Calculated properties

When SrCaRu2O6 (P4/mmm) is calculated with GGA-PBE, the density of electronic states g(E) within roughly 0.2 eV on either side of the Fermi level is 0.390 states/eV per atom, the spin polarization near the Fermi level is -14.74 % and the largest local magnetic moment (spin contribution) is 1.093 Bohr magnetons.